Formula  Symmetry  Case  Theory  Remark  Result
KLi2As  R-3m  -  DD-r2SCANH with spin-orbit coupling  -  DD-r²SCANH direct–fundamental gap difference E_g,dir − E_g 0.00 eV
EuRu4B4  P42/nmc  -  DFT-PBE  -  shear modulus of elasticity 85 GPa; E-modulus 226 GPa
URe2SiC  Cmcm  -  DFT-r2SCAN  -  formation enthalpy -0.37 eV per atom
LiOsO3  P321  -  DFT-r2SCAN  -  net spin moment 0.00 μB/atom
NbTcO4  C2/m  -  DFT-r2SCAN  -  atomic volume 11.3 Å3/atom
Cu2SO4  Fddd  -  DFT-r2SCAN  -  atomic volume 12.6 Å3/atom
YMnIn  P63/mmc  -  DFT-r2SCAN  -  net spin moment 0.00 μB/atom
Cs2AgCrCl6  Fm-3m  -  r2SCAN+U+rVV10  -  largest atom-resolved magnetic moment 2.80 Bohr magnetons; μ_0M 0.00 T; lowest energy among non-FM spin configurations, referenced to FM -5 meV per magnetic atom
ordered W0.5Mo0.5Cl3  R32  element: Mo  r2SCAN+U+V (U and V by linear response)  -  maximum atomic moment m_max within r²SCAN+U+V 2.17 Bohr magnetons
KInBi2  Imm2  -  DFT-PBE  -  density ρ 6.15 g/cc; ΔE vs. competing phases 40 meV per atom; energy of cohesion 2.25 eV per atom; DOS at E_F 0.27 per eV per atom
FeCo2P6  P21/c  -  DFT-HSE06  -  calculated lowest direct bandgap 1.36 eV
Ag2HgSe2  P-3m1  -  r2SCAN+rVV10  -  atomic volume 22.1 Å3/atom
MnV2O6  C2  -  r2SCAN+U  the magnetic order is undecided  largest atom-resolved magnetic moment 3.95 Bohr magnetons; μ_0M 0.28 T; lowest energy among non-FM spin configurations, referenced to FM 0.0 meV per magnetic atom
Cs2KMoF6  Fm-3m  gap: HSE06, wavelength: 589, thickness: 500  r2SCAN with independent particles and HSE06's gap, at 589 nm  -  refractive index n at 589 nm (below the direct band gap) 1.54; birefringence at 589 nm (if below the direct band gap) 0.000
Na4FeOF4  I4/mmm  -  DFT-r2SCAN  -  atomic volume 11.4 Å3/atom
Nb2MoB8  C2/m  -  DFT-PBE  -  atomic volume 9.5 Å3/atom